Within LAK ΔSCF on r2SCAN geometries, an O atom (of a hydroxyl; neighbours Ga at 1.95 Å (which has 5 O), In at 2.29 Å (5 O); H at 0.972 Å; 0.97 Å from the defect) at interstitial H (charge -1; as a hydroxyl; nearest metals Ga at 2.4 Å, In at 2.5 Å, In at 2.8 Å, Ga at 2.9 Å and Ga at 3.0 Å) in amorphous In-Ga mixed oxide with a molar In-to-Ga ratio of 1:2 (remark: a learned potential made the glass; it may ionize in a larger cell; metals trap two of the electrons, and in HSE06 such forms are almost never as stable as charge +1; without the cell's charged background, about 0.2 eV higher per unit of positive charge) is found to have a ΔEB(O 1s) with respect to the pristine-film O average of 1.28 eV. An O atom (bonded to 3 Ti at 2.18 to 2.25 Å and 2 Zr at 2.26 to 2.27 Å; 1.3 Å outside the electrode's outer plane that the polarization points towards) in a stack of orthorhombic Hf0.5Zr0.5O2 between TiN(111) electrodes was studied in r2SCAN ΔSCF (remark: atoms' shifts narrowly missed their lab check; one small model of the interface; the stack's own moments are left out; the shift's zero is unsure by a few tenths of an eV), where its O 1s binding energy minus its mean in orthorhombic Hf0.5Zr0.5O2 at a distance of 3 to 5.5 Å from the metal equals -0.12 eV. Within r2SCAN ΔSCF, an O atom (neighbours Ga at 1.79 Å (which has 4 O), In at 2.10 Å (5 O), In at 2.21 Å (5 O); 2.0 Å from the defect) at an O vacancy holding one H (charge -1; as H on metal; the missing O was bonded to 1 In, 1 Ga and 1 Zn; nearest metals Ga at 1.8 Å, Zn at 2.1 Å, In at 2.3 Å, Zn at 2.9 Å and Zn at 3.2 Å) in InGaZnO4 in a low-density amorphous state at 5.24 g/cm³ (remark: not checked against measurements; a learned potential made the glass; it may ionize in a larger cell; metals trap two of the electrons, and in HSE06 such forms are almost never as stable as charge +1; without the cell's charged background, about 0.2 eV higher per unit of positive charge) is found to have a ΔEB(O 1s) with respect to the pristine-film O average of -0.36 eV. Within r2SCAN ΔSCF, an O atom (of a hydroxyl; neighbours Zn at 1.95 Å (which has 4 O), Ga at 2.04 Å (5 O), In at 2.62 Å (4 O); H at 0.981 Å; 0.98 Å from the defect) at interstitial H (charge -1; as a hydroxyl; nearest metals Zn at 2.4 Å, Ga at 2.6 Å, Ga at 2.7 Å, Zn at 3.0 Å and Ga at 3.0 Å) in a-In–Ga–Zn–O with cation ratio In:Ga:Zn = 1:1:2 (remark: a learned potential made the glass; metals trap two of the electrons, and in HSE06 such forms are almost never as stable as charge +1; without the cell's charged background, about 0.2 eV higher per unit of positive charge) is found to have a ΔEB(O 1s) with respect to the pristine-film O average of 1.16 eV.